Calculated properties

| Compound | Space group | Case | Theory | Remark | Smallest-magnitude principal value of the ¹¹⁵In hyperfine tensor [MHz] | ¹¹⁵In A-tensor principal component (middle in magnitude) [MHz] | ¹¹⁵In HFC tensor principal value of greatest magnitude [MHz] |
|---|---|---|---|---|---|---|---|
| bixbyite In2O3 | Ia-3 | Ge on In's site next to N on O's site, charge +3, spin 1/2, on the In site with 6 O at a mean 2.19 Å, about C1 symmetry, nucleus: In with 6 O at 2.11 to 2.30 Å, 3.21 Å from the atom with the most spin | hybrid DFT (HSE06) | the isotropic part lacks core polarization | 57.1 | 57.6 | 78.5 |